{"formula": "Cd24Be5GeSe30", "sg": "C2", "xc": "HSEsol", "calculated E_gap with SO coupling [eV]": 0.99, "calculated density [g/cm3]": 5.59, "energy above the convex hull of competing phases [meV per atom]": 37}
{"formula": "Ag8Hf4AsO32P7", "sg": "P1, no. 1", "xc": "r2SCANh", "calculated E_gap with SO coupling [eV]": 3.17, "calculated density [g/cm3]": 5.35, "energy above the convex hull of competing phases [meV per atom]": 43}
{"formula": "Ga7InAg8O16", "sg": "C2/m, no. 12", "xc": "r2SCANh", "calculated E_gap with SO coupling [eV]": 1.78, "calculated density [g/cm3]": 7.32, "energy above the convex hull of competing phases [meV per atom]": 10}
{"formula": "Sr16Ge15SiO48", "sg": "Fm-3m", "xc": "r2SCANh", "calculated E_gap with SO coupling [eV]": 2.08, "calculated density [g/cm3]": 6.31, "energy above the convex hull of competing phases [meV per atom]": 94}
{"formula": "Ag4Ir3BS8O32", "sg": "C2/m", "xc": "HSE06", "calculated E_gap with SO coupling [eV]": 3.72, "calculated density [g/cm3]": 4.89, "energy above the convex hull of competing phases [meV per atom]": 92}
{"formula": "Bi15Gd16SbO48", "sg": "R3, no. 146", "xc": "HSE06", "calculated E_gap with SO coupling [eV]": 3.63}
{"formula": "La16Mo7O44(SO4)", "sg": "Cm", "xc": "HSE06", "calculated E_gap with SO coupling [eV]": 4.93, "calculated density [g/cm3]": 5.34, "energy above the convex hull of competing phases [meV per atom]": 65}
{"formula": "In16ZnSr15O40", "sg": "P1, no. 1", "xc": "r2SCANh", "calculated E_gap with SO coupling [eV]": 2.09, "calculated density [g/cm3]": 5.80, "energy above the convex hull of competing phases [meV per atom]": 68}
{"formula": "SnIn8Mg15P8N32", "sg": "P1, no. 1", "xc": "r2SCANh", "calculated E_gap with SO coupling [eV]": 1.73, "calculated density [g/cm3]": 4.56, "energy above the convex hull of competing phases [meV per atom]": 45}
{"formula": "Al8C32PN15H32Br24", "sg": "P1, no. 1", "xc": "HSE06", "calculated E_gap with SO coupling [eV]": 3.32}
{"formula": "Sn8O40S7Se", "sg": "C2, no. 5", "xc": "r2SCANh", "calculated E_gap with SO coupling [eV]": 4.56, "calculated density [g/cm3]": 4.24, "energy above the convex hull of competing phases [meV per atom]": 30}
{"formula": "AuCu15Ba16O24", "sg": "Cm, no. 8", "xc": "r2SCANh", "calculated E_gap with SO coupling [eV]": 3.10, "calculated density [g/cm3]": 5.23, "energy above the convex hull of competing phases [meV per atom]": 36}
{"formula": "Nb8Zn15CaN24", "sg": "P1, no. 1", "xc": "r2SCANh", "calculated E_gap with SO coupling [eV]": 3.09, "calculated density [g/cm3]": 5.70, "energy above the convex hull of competing phases [meV per atom]": 12}
{"formula": "Sn7Hf8GeO32", "sg": "Fmmm, no. 69", "xc": "r2SCANh", "calculated E_gap with SO coupling [eV]": 3.90, "calculated density [g/cm3]": 8.14, "energy above the convex hull of competing phases [meV per atom]": 42}
{"formula": "Pm15AsSe8O48", "sg": "P1", "xc": "HSE06", "remark": "4f levels left out", "calculated E_gap with SO coupling [eV]": 4.37}
{"formula": "Ta8Cu23LiSe32", "sg": "P-42m, no. 111", "xc": "r2SCANh", "calculated E_gap with SO coupling [eV]": 2.37, "calculated density [g/cm3]": 6.09, "energy above the convex hull of competing phases [meV per atom]": 2}
{"formula": "Ba8SnGe7O24", "sg": "P1", "xc": "HSE06", "calculated E_gap with SO coupling [eV]": 5.09, "calculated density [g/cm3]": 5.04, "energy above the convex hull of competing phases [meV per atom]": 46}
{"formula": "InAu7Sr20O32", "sg": "I-42m, no. 121", "xc": "r2SCANh", "calculated E_gap with SO coupling [eV]": 2.78, "calculated density [g/cm3]": 6.92, "energy above the convex hull of competing phases [meV per atom]": 21}
{"formula": "Cd8Te7Se", "sg": "F-43m, no. 216", "xc": "HSE06", "calculated E_gap with SO coupling [eV]": 1.11}
{"formula": "Zn16GeSi7O32", "sg": "I-4, no. 82", "xc": "r2SCANh", "calculated E_gap with SO coupling [eV]": 4.27, "calculated density [g/cm3]": 4.78, "energy above the convex hull of competing phases [meV per atom]": 17}
{"formula": "Ti8GeO3(CO3)15", "sg": "P1", "xc": "r2SCANh", "calculated E_gap with SO coupling [eV]": 3.39, "calculated density [g/cm3]": 2.74, "energy above the convex hull of competing phases [meV per atom]": 55}
{"formula": "Ga8Ag8Te7SeS8", "sg": "P1, no. 1", "xc": "HSEsol", "calculated E_gap with SO coupling [eV]": 1.49, "calculated density [g/cm3]": 5.58, "energy above the convex hull of competing phases [meV per atom]": 28}
{"formula": "YSc17Ir6O36", "sg": "P1", "xc": "r2SCANh", "calculated E_gap with SO coupling [eV]": 3.30, "calculated density [g/cm3]": 6.08, "energy above the convex hull of competing phases [meV per atom]": 56}
{"formula": "AlGa8Ag16B7Se32", "sg": "I-4, no. 82", "xc": "HSE06", "calculated E_gap with SO coupling [eV]": 1.84, "calculated density [g/cm3]": 5.69, "energy above the convex hull of competing phases [meV per atom]": 23}
{"formula": "CdMg7Ge8As12P4", "sg": "P1, no. 1", "xc": "r2SCANh", "calculated E_gap with SO coupling [eV]": 1.80, "calculated density [g/cm3]": 4.10, "energy above the convex hull of competing phases [meV per atom]": 10}
{"formula": "Al8Cd16Ag7NaS32", "sg": "I-42m, no. 121", "xc": "r2SCANh", "calculated E_gap with SO coupling [eV]": 2.48, "calculated density [g/cm3]": 4.25, "energy above the convex hull of competing phases [meV per atom]": 2}
{"formula": "Zn8ZrSi7Sb4As12", "sg": "P1, no. 1", "xc": "r2SCANh", "calculated E_gap with SO coupling [eV]": 1.34, "calculated density [g/cm3]": 4.94, "energy above the convex hull of competing phases [meV per atom]": 87}
{"formula": "Mg26SiSe27", "sg": "Fm-3m, no. 225", "xc": "r²SCAN", "calculated E_gap with SO coupling [eV]": 2.02}
{"formula": "Nb7Zn16SbN24", "sg": "Pm, no. 6", "xc": "r2SCANh", "calculated E_gap with SO coupling [eV]": 3.15, "calculated density [g/cm3]": 5.94, "energy above the convex hull of competing phases [meV per atom]": 11}
{"formula": "Ga8Zn15MgAg8S32", "sg": "I-4, no. 82", "xc": "r2SCANh", "calculated E_gap with SO coupling [eV]": 2.74, "calculated density [g/cm3]": 4.35, "energy above the convex hull of competing phases [meV per atom]": 10}
{"formula": "Nb8Ti8TmLa7Ba12O60", "sg": "P3m1, no. 156", "xc": "HSE06", "remark": "4f levels left out", "calculated E_gap with SO coupling [eV]": 4.04}
{"formula": "Ba16Cu32O31Se", "sg": "Imm2", "xc": "HSE06", "calculated E_gap with SO coupling [eV]": 2.57, "calculated density [g/cm3]": 5.85, "energy above the convex hull of competing phases [meV per atom]": 13}